First-principles data

| Compound | Symmetry | Theory | Remark | Result |
|---|---|---|---|---|
| Ag₉Au | Pmmm, orthorhombic | DFT (LDA) | doubtful: it includes the strain energy of another functional's geometry | formation energy from the elements 0.02 eV/atom |
| W₃SSe₅ | Cm, monoclinic | r2SCAN+rVV10 | - | average DOS within approximately ±0.2 eV of the Fermi level 0.342 states/eV per atom |